Calculated properties

With r2SCAN meta-GGA, we obtain for tetragonal Al1 C2 Li1 N4 (space group I4̄2d, #122) an electronic permittivity of 2.85.
Calculations on tetragonal Ba6 Hg1 O18 Sn3 Ta2 (space group I4/m, #87) with r2SCAN meta-GGA yield a density of 7.71 g/cm³, an energy above competing phases of 31 meV/atom and a cohesive energy of 5.64 eV/atom.
Calculations on hexagonal Au1 H2 Rb1 (space group P6₃/mmc, #194) with HSE06 hybrid DFT yield a calculated least direct gap of 4.14 eV.
With r2SCAN meta-GGA, we obtain for CsSi2P3 (space group P-4m2) a formation energy of -0.27 eV per atom.
With r2SCAN meta-GGA, we obtain for trigonal Ir1 Li1 Ru2 (space group P3m1, #156) a magnetic moment of 0.00 μB per atom.
Calculations on rhombohedral La1 N1 O1 Y1 (space group R3m, #160) with r2SCAN+rVV10 yield a volume of 15.7 Å³ per atom.
Experimentally, LiBF4 (P3121) has a density of 1.967 g/cm³. Calculations on LiBF4 (space group I-4) with r2SCAN meta-GGA yield a density of 1.75 g/cm³, an energy above competing phases of 14 meV/atom and a cohesive energy of 5.04 eV/atom.
Calculations on PtGa2Te4 (space group I4/m) with r2SCAN+rVV10 yield a density of 6.91 g/cm³, an energy above competing phases of 80 meV/atom and a cohesive energy of 3.52 eV/atom.